| Compound | Space group | Case | Functional | Remark | D(E) averaged from about 0.2 eV below to about 0.2 eV above E$_{F}$ [states/eV per atom] |
|---|---|---|---|---|---|
| Pd8Au | I4/mmm | (100) surface, 4.1 Å film | DFT-PBEsol | - | 2.551 |
| Ti$_{5}$O$_{2}$ | - | thin (001)-oriented layer, slab thickness of about 8 Å | BEEF-vdW | - | 0.889 |
| MgPtAs(110) surface | F$\bar{4}$3m | film thickness 12.8 Å | vdW-DF3-opt2 | - | 0.429 |
| YSi$_{2}$ | - | thin (110)-oriented layer, ~8 Å thick, outermost Y replaced by Lu | DFT-r2SCAN | - | 0.417 |
| SrPtAuSn$_{2}$ | - | thin (100)-oriented layer, roughly 9 angstroms thick, using the ordered phase's crystallographic axes, outermost tin atoms replaced by germanium | DFT-PBEsol | doubtful | 0.542 |
| Pt$_{2}$B | - | thin (010)-oriented layer, slab thickness of about 8 Å | TM | doubtful | 0.329 |
| Sc$_{3}$Ir$_{2}$Zn(110) surface | P4/mmm | film thickness 4.5 Å | SG4 | doubtful | 0.551 |
| Y$_{6}$ZnSe$_{5}$(010) surface | C2/m | film thickness 6.1 Å | DFT-r2SCAN | - | 0.529 |